Within DFT (r2SCAN), Rb3AgPb2F9 (#164) is found to have a sizes of spin moments (with spin-orbit coupling, Ag) of 0.27 μB.